Formula, Space group, System, Method, Remark, Result
Ge3 Ta1 Ti2, "P2/c, #13", -, BLYP, -, D(E) averaged from about 0.4 eV below to about 0.4 eV above EF 0.634 states/eV per atom
Al3 As2 In1 N2, "Pm, #6", -, PBE, -, D(E) averaged from about 0.4 eV below to about 0.4 eV above EF 0.129 states/eV per atom
RuAl, P4/mmm, "neutral Ru vacancy, under -2.4% of biaxial strain in the (001) plane, 32-atom cell", PBE, -, D(E) averaged from about 0.4 eV below to about 0.4 eV above EF 0.697 states/eV per atom
Ru4PdNi3Si4, Pm, "neutral Pd-on-Si antisite (next to 2 Ni, 2 Pd and 5 Ru), 24-atom cell", rev-vdW-DF2, -, D(E) averaged from about 0.4 eV below to about 0.4 eV above EF 0.814 states/eV per atom
CsCl-type RuSi, "Pm3̄m, #221", "As-on-Si substitution (As_Si), sublattice concentration 1/16", rSCAN, -, D(E) averaged from about 0.4 eV below to about 0.4 eV above EF 0.176 states/eV per atom
B4 Co6 Y1 Zr1, "P6/mmm, #191", -, PBE, -, D(E) averaged from about 0.4 eV below to about 0.4 eV above EF 0.545 states/eV per atom; ΔH_mix relative to YCo₃B₂ (P6/mmm) and ZrCo₃B₂ (P6/mmm) 6.725 meV atom⁻¹
3C-BaRuO₃, -, -, PW91, -, D(E) averaged from about 0.4 eV below to about 0.4 eV above EF 0.646 states/eV per atom
Bi3 Se4, -, "P-on-Se substitution (P_Se) (6-fold site) in a sheet, sublattice concentration 1/16", r²SCAN, doubtful, D(E) averaged from about 0.4 eV below to about 0.4 eV above EF 0.288 states/eV per atom